We ran HSEsol+SOC on rutile WO<sub>2</sub> [No. 136] and found that its calculated energy gap is 0.00 eV.

When LiYRhBi [No. 216] is calculated with r2SCAN meta-GGA, the calculated energy gap is 0.28 eV.

When InO [I4/mmm] (at 4 GPa) is calculated with GLLB-SC, the calculated energy gap is 1.91 eV.

We ran r2SCAN meta-GGA on In<sub>5</sub>Al<sub>3</sub>N<sub>4</sub>Sb<sub>4</sub> [No. 160] and found that its calculated energy gap is 0.00 eV.